Simulation summary

the gas-phase dissociative ionization e⁻ + Htriaz → CH3CHNNNHCH(CH3)2⁺ + CH3 + 2 e⁻ (parent molecule: 1,3-diisopropyltriazene) was studied in ωB97M-V//ωB97X-D3(BJ), where its thermodynamic threshold energy at 0 K equals 9.16 eV.
A suspended 0.48 nm diameter [100]-oriented nanowire of RhAl [Pm-3m] (4 atoms per repeat, as Al2Rh2, 300 K, current along the wire) was studied in RPBE on rescaled r2SCAN geometries (remark: not checked against measurements), where its ballistic conductance for a Fermi level shift of -0.2 eV equals 2.00 G₀, its ballistic conductance for a Fermi level shift of -0.1 eV equals 2.00 G₀, its ballistic conductance for a Fermi level shift of +0.1 eV equals 2.35 G₀ and its ballistic conductance for a Fermi level shift of +0.2 eV equals 2.22 G₀.
An As-on-O substitution in α-Al2O3 [R-3c] (charge +5, As relaxed off the site, like an interstitial beside a vacancy, no free-carrier scattering, 1e20 defects/cm³) was studied in HSE06 (partly with r2SCAN force constants) + T-matrix and Boltzmann transport (remark: the same calculation in r2SCAN missed its lab check on dopants that give free carriers; the defect's scattering is probably a little low; rough, as an atom is too loosely held to be harmonic), where its mean phonon-defect scattering rate τ⁻¹ at a frequency of 2 THz equals 12 ns⁻¹, its mean phonon-defect scattering rate τ⁻¹ at a frequency of 3 THz equals 290 ns⁻¹, its mean phonon-defect scattering rate τ⁻¹ at a frequency of 4 THz equals 200 ns⁻¹, its mean phonon-defect scattering rate τ⁻¹ at a frequency of 6 THz equals 350 ns⁻¹, its mean phonon-defect scattering rate τ⁻¹ at a frequency of 8 THz equals 350 ns⁻¹ and its mean phonon-defect scattering rate τ⁻¹ at a frequency of 12 THz equals 320 ns⁻¹.
An H atom (neighbours Zn at 1.76 Å (which has 4 O); nearest O at 2.39 and 2.56 Å) with the most spin in its sphere at interstitial H (charge 0; as H on metal; nearest metals Zn at 1.8 Å, Ga at 3.1 Å, Zn at 3.2 Å, In at 3.2 Å and In at 3.3 Å) in amorphous InGaZnO4 of low density (5.24 g/cm³) was studied in LAK on r2SCAN geometries (remark: a learned potential made the glass; this form is never the stable one in HSE06), where its ¹H isotropic hyperfine coupling constant equals 1043 MHz, its smallest-magnitude principal value of the ¹H hyperfine tensor equals 1040 MHz, its ¹H hyperfine coupling tensor principal component (intermediate in magnitude) equals 1044 MHz and its largest-magnitude principal value of the ¹H hyperfine tensor equals 1046 MHz.
The complex formed by substitutional S and substitutional Sn in Si (net spin 1 μB at charge +1 and 0 μB at charge 0) was studied in HISS (remark: such values missed their lab check), where its vertical PL energy, conduction band electron captured by the defect at q = +1 equals 0.16 eV, its vertical photoionisation energy for electron release from charge state 0 equals 0.19 eV, its vertical PL energy, valence band hole captured by the defect at q = 0 equals 1.22 eV and its vertical absorption energy for exciting a valence band electron to the defect at charge +1 equals 1.26 eV.
N at the coincidence interface of Mo(110) with N-terminated wurtzite AlN(000-1) (one solute atom per 0.84 nm², matched at 6:5 surface cells, rotated by 19.5°, AlN strained by 1.4% and -0.6%) was studied in RPBE (remark: the same calculation in r2SCAN missed its lab check; an idealized interface, with no sites tried inside the AlN; includes a transfer of charge that parted faces wouldn't have), where its ΔW_sep per solute atom (Rice-Wang), solute on the AlN fracture surface, negative for embrittlement equals -0.08 eV.
Within RPBE//rev-vdW-DF2, NO on Al-terminated theta-CuAl2(001) (1.46 nm² cell) (remark: not checked against measurements; the surface itself rearranges; lies above a mixture of thinner and denser layers in rev-vdW-DF2) is found to have a coverage-averaged adsorption energy at 4.1/nm², per adsorbate, negative when stable of -2.89 eV.
Within PBE0-D3(BJ)/SMD//B3LYP-D4 with no outer waters, ligand exchange between [B(OH)4]⁻ and H4SiO4 yielding [B(H3SiO4)(OH)3]⁻ and H2O in aqueous solution (ligand, in any protonation state: silicate) (remark: not checked against measurements, and ωB97M-V/SMD's mean absolute error on binding constants is 8.1 log units) is found to have a logarithm of the equilibrium constant (log_10 K) at 25 °C of 2.1.
Within optB88-vdW//r2SCAN+rVV10, an inhibitor layer of benzoic acid (bound by PhCOOH + OH* → C7H5O2* + H2O) on amorphous SiO2 with 4.1 OH per 100 Å² of surface (1.45 nm² cell) (remark: r2SCAN+rVV10 missed its lab check on layers' densities and losses; one patch of a glass that a learned potential made; the slab has a lower form) is found to have a mean reaction energy of the molecules added between 0 and 0.7 per nm² of -0.54 eV, a mean reaction energy of the molecules added between 0.7 and 1.4 per nm² of -0.26 eV, a mean reaction energy of the molecules added between 1.4 and 2.1 per nm² of -0.03 eV, a mean reaction energy of the molecules added between 2.1 and 2.8 per nm² of -0.17 eV, a mean reaction energy of the molecules added between 2.8 and 3.4 per nm² of -0.09 eV and a mean reaction energy of the molecules added between 3.4 and 4.1 per nm² of 0.33 eV.
a pseudomorphic Ni film on Ti(0001) (3 monolayers) was studied in r2SCAN+rVV10 (remark: the slab's magnetism may be an artefact), where its work function, φ equals 4.26 eV, its shortest distance between the first layer and substrate Ti atoms equals 2.46 Å, its absolute Hirshfeld spin moment per atom of the top layer equals 0.82 μ_B and its surface-layer d-band centre with respect to the Fermi level equals -1.35 eV.
the VN(110)/wz-AlN(0001)/VN(110) stack in short circuit (8 cation planes thick, rock-salt VN strained to fit the film, abrupt single-domain model) was studied in PBEsol on r2SCAN+rVV10 geometries (remark: the same calculation in HSE06 missed its lab check; the electrode is strained by up to 7.3%; an electrode reconstructed), where its electron Schottky barrier height with polarization pointing away from the interface equals 2.54 eV, its φ_Bn at the interface where P points from the film into the electrode equals 2.10 eV, its hole barrier height for polarization directed away from the interface equals 1.66 eV and its p-type SBH (polarization into the interface) equals 2.10 eV.
a free-standing (110) slab of tetragonal (P42/nmc) ZrO2 with 6 cation layers (indexed on a 3.6 × 3.6 × 5.2 Å cell, with 1 H2O taken up on each face per 26 Å² cell) was studied in r2SCAN on r2SCAN+rVV10 geometries (remark: not checked against measurements), where its parent bulk phase energy with the monoclinic (P21/c) bulk set to zero equals 79.8 meV per cation.
A Mn-on-Si substitution in beta-Si3N4 (charge 0, spin 3/2, about Cs symmetry, nucleus: Si with 4 N at 1.69 to 1.74 Å, 2.97 Å from the atom with the most spin, mean of 2 alike) was studied in DD-PBE0 on HSE06 geometries, where its atomic spin population (Voronoi partitioning) equals 0.017 electrons.
SiI2CH3* → SiICH3* + I* on the Si-terminated tetragonal MoSi2(112) surface was studied in RPBE//rev-vdW-DF2 (remark: not checked against measurements), where its reaction energy relative to isolated adsorbed species, without coadsorbate interactions equals -0.31 eV.
Within HSE06, F on C's site in 3C-SiC [F-43m] (charge +3) (remark: rough, as a distortion around the defect is nearly unstable) is found to have a F–Si stretching force constant for the nearest Si atom of -1.8 eV/Å² and a bond-stretching force constant between fluorine and each of its 2nd to 4th closest silicon atoms of -2.9 eV/Å².
Within B2GP-PLYP-D3(BJ)//ωB97X-D3(BJ), gaseous Ge(hmds) (name: (bis(trimethylsilyl)amido)germanium) (remark: not checked against measurements) is found to have a vertical ionization potential of 6.04 eV, an adiabatic ionization energy of 5.64 eV, an EA (vertical) of 0.40 eV, an adiabatic electron affinity E_ea of 0.78 eV and an anion vertical electron detachment energy (VEDE) of 1.05 eV.
Tricarbonyl(trimethylenemethane)ruthenium adsorbed on a full inhibitor layer of ethanol (bound by EtOH → C2H5O* + ½ H2; 5.9 per nm²) on clean molybdenum (110) surface (1.54 nm² cell) was studied in transition-state theory on optB88-vdW//r2SCAN+rVV10 (remark: not checked against measurements; it binds more strongly between the inhibitors; with estimated vibrations), where its log10 of the molecular desorption rate constant in s⁻¹ at 150 °C equals 12.4.
One impact of a neutral 8 eV He atom on bare W(100) (incident along the normal, on a line that passes 1.08 Å from W at the top and 1.44 Å from W 1.5 Å below the top, slab at 0 K, depths below the host's highest atom, negative above it) was studied in r2SCAN molecular dynamics (remark: one trajectory, not a mean), where its slab kinetic energy at 23.5 fs equals 0.19 eV, its slab kinetic energy at 34.1 fs equals 0.43 eV, its slab kinetic energy at 38.4 fs equals 0.52 eV, its slab kinetic energy at 42 fs equals 0.51 eV, its slab kinetic energy at 49 fs equals 0.45 eV and its slab kinetic energy at 91.3 fs equals 0.18 eV.
The reaction Si-O + H2O → Si-OH + H-O of one molecule with one Si-O bond in glassy Al2SiO5 (at one 1.61 Å bond picked for a low transition state, with the attacked Si bonded to 4 O, and the leaving O to 1 Si and 1 Al at an angle of 122° to the bond) was studied in rev-vdW-DF2 on r2SCAN+rVV10 geometries (remark: barely checked against measurements; a learned potential made the glass; other bonds change too; probably about 0.2 eV too low, to judge by coupled cluster on molecules; the search is unsure in glasses with a metal; the attacked bond doesn't fully break), where its relative TS energy ΔE_TS (w.r.t. the gas-phase reactant and guest-free glass) equals -0.13 eV.
the gas-phase oxidative addition Co(CH2CHCH2)(CO)2 + Si2H6 → Co(CH2CHCH2)(SiH3)2(CO)2 was studied in transition-state theory with Eckart tunneling on PBE0-D3(BJ)//ωB97X-D3(BJ) (remark: the same calculation in ωB97M-V missed its lab check on rates; may be far slower at low pressure), where its log₁₀ of the second-order rate constant (cm³ molecule⁻¹ s⁻¹) in the infinite-pressure limit at 100 °C equals -19.1, its log₁₀ of the second-order rate constant (cm³ molecule⁻¹ s⁻¹) in the infinite-pressure limit at 200 °C equals -18.1, its log₁₀ of the second-order rate constant (cm³ molecule⁻¹ s⁻¹) in the infinite-pressure limit at 300 °C equals -17.5 and its log₁₀ of the second-order rate constant (cm³ molecule⁻¹ s⁻¹) in the infinite-pressure limit at 400 °C equals -17.1.
Within ωB97M-V//PBE0-D3(BJ), the gas-phase reaction WCp2H2 + H2 → WCpH3 + CpH (remark: not checked against measurements; unsure, as CCSD(T) disagrees; a ground state's spin is unsure) is found to have a ΔH(298 K) of reaction of 324.5 kJ/mol, a reaction free energy at 298 K and 1 bar of 291 kJ/mol, a reaction free energy at 500 K and 1 bar of 269 kJ/mol and a reaction free energy at 700 K and 1 bar of 247 kJ/mol.
the gas-phase dissociative electron attachment e⁻ + Ru(EtCp)Et(CO) → RuEt(CO)⁻ + EtCp was studied in B2GP-PLYP-D3(BJ)//ωB97X-D3(BJ) (remark: not checked against measurements; a ground state's spin is unsure), where its thermodynamic threshold energy at 0 K equals 3.17 eV.
Within r2SCAN+rVV10//rev-vdW-DF2, the (012) face of Rh2Si [Pnma] (outer planes as cut: Rh/Rh/Rh/Rh at depths of 0.0/0.1/0.7/0.8 Å, axes: 5.5 × 3.9 × 7.4 Å) (remark: not checked against measurements) is found to have a surface energy per unit area (at mid-range chemical potentials) of 2.9 J/m².
Within CCSD(T)//ωB97X-D3(BJ), cleavage of the MoO2(OH)–Cl bond in gas-phase MoO2Cl(OH) (remark: not checked against measurements; some of this molecule's thresholds have a large triples correction) is found to have a ΔE_diss(0 K) of 4.25 eV.